Formula	Space group	System	Method	Result
AgSbO$_3$	Pn$\bar{3}$	element: Ag, temperature: 600, vacancies: 0	PET-MAD corrected by r²SCAN, by classical dynamics	log tracer diffusion coefficient of Ag (or its upper limit) at 600 K in the perfect crystal -5.03 log₁₀ of cm²/s; log10 of Ag's ionic conductivity (or its upper limit) at 600 K in the perfect crystal, in dynamics under a potential corrected by DFT -0.10 S/cm; activation energy of Ag's diffusion in the perfect crystal, in dynamics under a potential corrected by DFT 0.10 eV
monoclinic Ag$_2$Te	-	element: Ag, temperature: 600, vacancies: 0	PET-MAD corrected by r²SCAN+rVV10, by classical dynamics	log tracer diffusion coefficient of Ag (or its upper limit) at 600 K in the perfect crystal -4.78 log₁₀ of cm²/s; activation energy of Ag's diffusion in the perfect crystal, in dynamics under a potential corrected by DFT 0.14 eV